Simulation summary

Mg4RhAg3 (space group Im-3m, #229) | r²SCAN | calculated density 6.39 g cm⁻³ | formation energy with respect to competing phases 27 meV per atom | cohesive energy per atom 2.88 eV/atom | DOS at the Fermi level 0.48 per eV per atom
Ca3VN3 (space group Cmcm, #63) | r²SCAN | ΔE_f -1.26 eV/atom
RbPtAs (space group P21/c, #14) | r²SCAN | volume per atom 28.1 Å³ per atom
CaBiO3 (space group R3, #146) | r²SCAN | net spin moment 0.00 Bohr magnetons per atom
Pr2Mn4Co13 (space group R3m, #160), (11-20) face | r²SCAN | surface energy per unit area 1.76 J/m²
NaAl(CO3)F2 (space group Imma) | HSE06 | calculated energy band gap 6.80 eV
Ag16Cu8IrP7Se32 (space group P1, #1) | r²SCAN | volume per atom 23.0 Å³ per atom
Pt8Ge (space group I4/mmm, #139) | r²SCAN | volume per atom 15.2 Å³ per atom